Q: What does DFT-HSE06 give for K2TaRuO6 (space group Fm-3m) (remark: not the ground state)?
A: The net magnetic moment μ is 0.3 μB/atom.

Task: estimate the LDA (VWN) result for Fe3Co4Ge (space group #123) (at 4 GPa).
Answer: net magnetic moment μ 1.8 μB/atom

Task: estimate the r2SCAN+rVV10 result for PtCu4 (space group I4/m).
Answer: near-Fermi-level density of states (DOS, window half-width ≈ 0.4 eV) 0.341 states/eV per atom

Q: What does DFT-r2SCAN give for ordered Mg0.4Cd0.2Hg0.2Zn0.2Se (space group #8) (on the lattice of Mg2CdHgZnS5) (remark: without LO-TO splitting)?
A: The top zone-centre optical mode is 364 cm-1.

Q: What does DFT-PBEsol give for Pb3Sn3S2Se4 (space group #164) (+2.25% uniaxial strain along [1-100])?
A: The lowest q = 0 optical phonon frequency ν_opt (minus sign if imaginary) is 17.19 cm-1.

Q: What does HSE06+D3(BJ) give for V2O5 (space group #2)?
A: The lowest q = 0 optical phonon frequency ν_opt (minus sign if imaginary) is 77.94 cm-1.

Task: estimate the DFT-PBEsol result for W5MoN6 (space group #187).
Answer: lattice parameter a 2.842 angstrom, cell length c 17.22 angstrom, volumetric mass density 15.15 g/cm3 and mean nearest-neighbor separation 2.168 angstrom

Q: What does rVV10 give for Pd2PtTeS5 (space group #8)?
A: The B_0 is 45 GPa.